Calculated properties

r2SCAN+rVV10 gives the etch step HBr(g) → Br (on 1 Co and 1 Si) + H (on 1 Co and 1 Si) (HBr breaking its H-Br bond) on pristine CoSi2(111) with its top three atomic layers stacked Si/Co/Si (periodic surface cell, 1.10 nm² in area) (remark: not checked against measurements) an energy barrier from the adsorbed state of 0.09 eV, an energy of the TS referenced to the separated reactants of -0.15 eV and an Eb,rev of 1.81 eV.